Crystal & Symmetry & System & Theory & Remark & Result \\
\hline
Zr segregated at the Σ7 (21$\bar{3}$0)[0001] symmetric tilt grain boundary in hcp Ru & - & substitutional at a Ru site 2.7 Å from the GB plane, one solute per 0.61 nm² & r2SCAN & this method missed its lab check & segregation energy relative to a substitutional site in bulk Ru (negative = favorable segregation) -1.29 eV \\
isolated neutral Si–Mo diatomic system & - & lowest potential curve found, separated-atom asymptote set to zero & scalar-relativistic PBE0 & not checked against measurements & interatomic potential energy U(r) at r = 1.1 Å 66.68 eV; interatomic potential energy U(r) at r = 1.2 Å 42.33 eV; interatomic potential energy U(r) at r = 1.3 Å 26.69 eV; interatomic potential energy U(r) at r = 1.4 Å 16.29 eV; interatomic potential energy U(r) at r = 1.5 Å 9.555 eV; interatomic potential energy U(r) at r = 1.6 Å 5.137 eV \\
wurtzite aluminum nitride & P6$_3$mc, hexagonal & Fe replacing Al (FeAl), charge state -1, 4 unpaired electrons, free-carrier scattering neglected, defect concentration 1 × 10²⁰ cm⁻³, T = 300 K, RTA & r2SCAN + T-matrix and Boltzmann transport & this method missed its lab check on dopants that give free carriers; the defect's scattering is probably a little low; leaves out scattering by the defect's spin or reorientation & upper cutoff frequency for 50% of the cumulative phonon thermal conductivity 3.3 THz; MFP at the 50% point of the phonon thermal conductivity accumulation function 160 nm \\
*MoO$_2$(NH$_2$)Cl → *MoO$_2$Cl + *NH$_2$ on β-Mo$_2$N(001) (Mo/N-terminated) & - & - & r2SCAN+rVV10//rev-vdW-DF2 & this method puts whole depositions too far uphill & reaction energy E$_{rxn}$, non-interacting separate adsorbates 0.88 eV \\
freestanding Ga$_2$O$_3$ membrane with (001) faces and 6 cation layers, taken from the β polymorph (C2/m) & - & 2×1 slab with HCl adsorbed on both sides, 2 per 37 Å² on each, indexed to a 12.2 × 3.0 × 5.8 Å cell & LDA on r2SCAN+rVV10 geometries & not checked against measurements & surface energy per unit area (mean of both faces, relative to the crystal and free HCl at 0 K) -0.61 J/m²; energy relative to the bulk β (C2/m) phase and free HCl at 0 K -118.5 meV per cation; mean HCl uptake energy per molecule, relative to the adsorbate-free film (negative if downhill) -2.684 eV \\
gas-phase dissociative electron attachment e⁻ + SnMe2I → SnMeI⁻ + CH3 & - & - & ωB97M-V//ωB97X-D3(BJ) & not checked against measurements & thermodynamic threshold (T = 0 K) 0.03 eV \\
copper & Fm$\bar{3}$m, cubic & mode I cleavage on (310), fracture between adjacent planes of atoms initially 0.56 Å apart & PBEsol on rescaled r2SCAN geometries & not checked against measurements & relaxed work of separation W$_{sep}$ in the 1×1 surface cell (both surfaces combined) 3.98 J/m²; unrelaxed cleavage energy (total for both faces) 4.09 J/m²; ideal cleavage strength (rigid separation, estimated at the opening where the r2SCAN stress peaks) 24.4 GPa \\
H-covered Si$_{0.5}$Ge$_{0.5}$(001)-2×1, coherently strained to Si (−2.0% in-plane strain) & - & reaction Si3H8(g) + H* → SiH3* + Si2H6(g) (exchange with a surface group; the molecule's Si atom gives one of its own H atoms to the leaving group, and takes the surface's) at a surface Si atom, in-plane supercell area 2.36 nm² & r2SCAN+rVV10 & one random arrangement of the alloy & ZPE shift of the forward reaction barrier, from the adsorbed state -0.04 eV; zero-point vibrational energy (ZPVE) correction to the TS energy, relative to the separated reactants -0.01 eV; ZPE contribution to the adsorption energy of the precursor state before reaction 0.04 eV; zero-point energy correction to the reaction energy from the separated reactants to the separated products 0.00 eV \\
tetragonal polymorph of ZrO$_2$ (P42/nmc) with titanium replacing 6.25% of the host cations & - & coherent with the (111) plane of the polar phase at -3% biaxial strain, in its own most stable orientation, one SQS supercell (Zr$_{30}$Ti$_2$O$_{64}$) & r2SCAN+rVV10 & not checked against measurements; the tetragonal cell is distorted, and is tetragonal only on average & average ion-clamped dielectric constant ε$_∞$ 5.03 \\
an extra Al atom in amorphous SiO2 with one OH group to six Si & - & charge +1, mean over cells & DD-PBE0 on r2SCAN geometries & not checked against measurements; the glass is a bond-switching model; a lower path may be missing & ΔE‡ for 10 Å migration from the lowest-energy site 4.44 eV \\
cubic NiP2 & Pa-3 & - & r2SCAN+rVV10//rev-vdW-DF2 & not checked against measurements & formation energy (from solid Ni and black phosphorus) -0.45 eV per atom \\
one additional F atom incorporated in an amorphous Ta$_{36}$Si$_{14}$N$_{50}$ matrix & - & in one cell, at the most stable site, with nearby atoms Si 1.70, Ta 2.20, N 2.45 Å away & r2SCAN & a learned potential made the glass & Bader charge on F -0.88 e; est. partial vol. of F 7.1 Å^3; maximum atomic displacement in the host (occurring for N) 0.72 angstrom \\
single Pb atom on suspended single-layer 1H-MoSe$_2$ with one V_Se in the top face & - & - & RPBE on r2SCAN+rVV10 geometries & the same calculation in r2SCAN+rVV10 missed its lab check & E$_{ads}$ at the most favorable site, referenced to the isolated atom, positive for binding 2.41 eV; penetration transition-state energy vs. free atom 3.98 eV \\
beta-silicon nitride & P6$_3$/m, hexagonal & Ti–H defect pair ($\mathrm{Ti_{Si}}$–$\mathrm{H_{i}}$), charge -2, spin 1/2, about Cs symmetry, nucleus: Si with 4 N at 1.69 to 1.76 Å, 3.28 Å from the atom with the most spin, mean of 2 alike & HSE06 & the isotropic part lacks core polarization & weakest principal silicon-29 hyperfine coupling -26.9 MHz; ²⁹Si principal hyperfine coupling constant (intermediate in magnitude) -27.0 MHz; largest-magnitude principal value of the ²⁹Si hyperfine tensor -30.6 MHz \\
*CH$_2$CHCCH$_2$ → *CH$_2$CHCCH + *H over Mo(110) & - & - & rev-vdW-DF2 & - & C–H distance in the transition state, breaking bond 1.49 angstrom; ν‡ (magnitude of the imaginary frequency, fixed slab) 892 cm^-1; net Bader charge of the adsorbate at the transition state -1.54 e; E$_{ZPE}$(TS) − E$_{ZPE}$(IS) -0.13 eV \\
the gas-phase ion-pair formation e⁻ + Ge2H6 → GeH3⁺ + GeH3⁻ + e⁻ & - & - & B2GP-PLYP-D3(BJ)//ωB97X-D3(BJ) & not checked against measurements & thermodynamic threshold (T = 0 K) 9.39 eV \\
adsorbate-free Rh (111) facet & - & C atom (bonded to 3 H and Si; one of 3 alike) of intact adsorbed SiMe3(OMe), areal coverage of 1.01 per square nanometer & r2SCAN ΔSCF on r2SCAN+rVV10 geometries & its lab check passed, but had no case like this & binding energy of the C 1s photoemission line (zero at the Fermi level, calibrated using one measured line) 283.80 eV \\
isolated neutral Cu–Rb diatomic system & - & lowest potential curve found, separated-atom asymptote set to zero & scalar-relativistic CCSD(T) & not checked against measurements & interatomic potential energy U(r) at r = 0.8 Å 308.3 eV; interatomic potential energy U(r) at r = 0.9 Å 181.6 eV; interatomic potential energy U(r) at r = 1 Å 111.5 eV; interatomic potential energy U(r) at r = 1.1 Å 70.48 eV; interatomic potential energy U(r) at r = 1.2 Å 45.14 eV; interatomic potential energy U(r) at r = 1.3 Å 29.00 eV \\
amorphous Si4O5N2 & - & one Ar atom, at one cell's bottleneck, in a ring of 7 Si, 3 N and 4 O atoms, centred 2.15 Å from the nearest atom of the undisturbed glass, closest contact Ar to O 2.57 Å, at the transition state & r2SCAN+rVV10 & a learned potential made the glass & Bader charge on Ar -0.02 e; maximum atomic displacement of the glass 0.44 angstrom; glass strain energy 0.48 eV \\
gas-phase reaction S(OH)2 → S(OH) + OH & - & - & ωB97M-V//PBE0-D3(BJ) & not checked against measurements & bond dissociation energy at 298 K (as an enthalpy) 312.8 kJ mol⁻¹; reaction Gibbs energy, Δ$_r$G, at T = 298 K and p = 1 bar 267 kJ mol⁻¹; reaction Gibbs energy, Δ$_r$G, at T = 500 K and p = 1 bar 235 kJ mol⁻¹; reaction Gibbs energy, Δ$_r$G, at T = 700 K and p = 1 bar 204 kJ mol⁻¹ \\
bare (110) face of tungsten & - & reaction MoCl5 → MoCl4* + Cl*, in-plane cell area 1.13 nm² & optB88-vdW//r2SCAN+rVV10 & r2SCAN+rVV10 missed its lab check on barriers & E$_{TS}$ relative to the separated reactants -5.99 eV \\
the gas-phase reaction SeF → Se + F & - & - & a collision-limit estimate on r2SCAN-D4//PBE0-D3(BJ) & not checked against measurements & upper-bound log10 k(p→∞) at 200 °C, with k in s⁻¹ -22.0; upper-bound log10 k(p→∞) at 300 °C, with k in s⁻¹ -15.5; upper-bound log10 k(p→∞) at 400 °C, with k in s⁻¹ -10.9 \\
indium gallium oxide (amorphous, 1 In per 1 Ga) & - & O atom (bonded to 1 In and 2 Ga; 2.60 Å from the defect) at interstitial H (charge -1; as a hydroxyl; nearest metals Ga at 2.4 Å, In at 2.6 Å, In at 2.7 Å, Ga at 2.8 Å and Ga at 2.9 Å) & LAK on r2SCAN geometries & such values missed their lab check; a learned potential made the glass; the structure isn't a minimum in HSE06; metals trap two of the electrons, and in HSE06 such forms are almost never as stable as charge +1; includes a lasting rearrangement of the glass & ¹⁷O C_Q 5.79 MHz \\
gaseous Ir(hfac)(cod) & - & name: (1,5-cyclooctadiene)(hexafluoroacetylacetonato)iridium & ωB97X-D3(BJ) & - & charge on the Ir atom from Hirshfeld population analysis (HPA) 0.20 e; Hirshfeld charge on the hexafluoroacetylacetonato ligand -0.23 e; Hirshfeld charge on the 1,5-cyclooctadiene ligand 0.02 e \\